DFT results

Formula & Symmetry & Case & Method & Result \\
\hline
Nb$_{3}$TeI$_{7}$ & No. 156 & interstitial H atom & r2SCAN+rVV10 with HSE06 band edges & unpaired electrons (charge +1) 0.00; unpaired electrons (charge 0) 1 \\
SrSn2Cl6·5H2O & C2/c & O on Cl's site, site 8f at 0.14 0.17 0.96 & r2SCAN+rVV10 with HSE06 band edges & emission width at 300 K (electron capture at charge 0) 0.72 eV \\